Computed values

Formula; Space group; System; Theory; Remark; Result
(100) Co2Cu5 surface; C2/m, #12; 8.2 Å film; DFT (r2SCAN); -; magnetic moment 0.53 Bohr magnetons per atom
(001) Rb2PdH2 surface; I4/mmm, #139; 19.0 Å film; DFT (r2SCAN); -; surface energy 0.11 J/m2
Cd2Zn3S5; C2; (100) surface, 8.8 Å film; PBEsol+D3(BJ); doubtful: it includes the strain energy of another functional's geometry; surface energy 1.22 J/m2
Co2Ni; I4/mmm, #139; -; DFT (PBEsol); -; "density of states within about 0.2 eV of the Fermi energy 1.097 states/eV per atom; average vF 3.130 10⁵ m/s; electron spin polarization in an energy window around EF -72.85 %; highest spin moment of any atom 1.709 μB"
AgAu3In8; P422, #89; -; DFT (r2SCAN); -; ΔEf -0.16 eV/atom
(010) Ni3Sn2Sb2 surface; Cm, #8; 4.0 Å film; r2SCAN+rVV10; -; vacuum work function 4.65 eV
(100) BaAuAgGe2 surface; I-4m2, #119; 4.6 Å film; hybrid DFT (HSE06); -; vacuum work function 3.15 eV
SnPtO4; C2/m, #12; two-dimensional (2D) nanosheet, 1 layer; rVV10; -; conduction-band effective mass 0.69 m_0
YPdZnGe2; I-4m2, #119; neutral zinc antisite on the palladium site, 25-atom cell, from the pure elements; DFT (r2SCAN); -; defect formation energy 1.55 eV
WRh2; I41/amd; -; BEEF-vdW; -; density of states within about 0.4 eV of the Fermi energy 0.794 states/eV per atom
(110) TiTa2Te4 surface; C2/m, #12; 3.5 Å film; DFT (r2SCAN); -; magnetic moment 0.29 Bohr magnetons per atom
Ti3Cr3CN5; P3m1, #156; neutral nitrogen vacancy (site 4 of 5), 48-atom cell, from the pure elements; PET-OMat-S (machine-learned potential); not the ground state; defect formation energy 0.89 eV
MgY2CoC; P4/mmm, #123; -; DFT (PBEsol); -; "elastic constant C33 286.8 GPa; elastic constant C44 55.47 GPa; Hill-averaged Poisson ratio 0.263"
Ru2RhCo4; Cm, #8; -; MVS; -; "density of states within about 0.4 eV of the Fermi energy 1.127 states/eV per atom; electron spin polarization in an energy window around EF -33.72 %; highest spin moment of any atom 1.991 μB"
Co3Cu2Al8; Cmmm; (110) surface, 6.5 Å film; r2SCAN+rVV10; -; density of states within about 0.2 eV of the Fermi energy 0.533 states/eV per atom
MgPb3S2SeTe; I4mm, #107; -; PET-OMat-S (machine-learned potential); -; ΔEf -0.61 eV/atom
Sb3Se4; R-3m; sheet, 1 layer; rVV10; -; density of states within about 0.2 eV of the Fermi energy 0.365 states/eV per atom
(100) AlB2As3 surface; I-4m2, #119; 3.5 Å film; rSCAN; -; valence band maximum below the vacuum level 4.87 eV
ZrPtZn2; F-43m, #216; -; DFT-LDA; -; theoretical E_gap 0.00 eV
AlPSiS; -; neutral silicon vacancy in a sheet, 48-atom cell; DFT (r2SCAN); doubtful; valence band maximum below the vacuum level 5.98 eV
CoAlGe; P4/nmm, #129; substitutional silicon impurity at the germanium site, 1 in 8; r2SCAN+rVV10; -; substitution energy -0.36 eV
KAlTi2O6; C2/c; (110) surface, 13.5 Å film; vdW-DF3-opt2; -; valence band maximum below the vacuum level 6.09 eV
Zr3GeO8; I-42m, #121; substitutional rhenium impurity at the germanium site, 1 in 4; optB86b-vdW; -; total spin magnetic moment of the cell 0.999 μB
Sc5Ga2Sn; Fmmm, #69; substitutional lead impurity at the tin site, 1 in 4; HSE12s; -; density of states within about 0.4 eV of the Fermi energy 0.648 states/eV per atom